{"compound": "monoclinic AgIn(SeO4)2", "space_group": "C2/m, no. 12", "system": "(0 0 1) facet", "method": "r2SCAN", "ionization energy [eV]": 6.12}